First-principles data

monoclinic BeEuO₅Sm₂ (P2₁/c, No. 14); r²SCAN; magnetic moment at the europium sites with the 4f moments of samarium omitted: 6.72 μ_B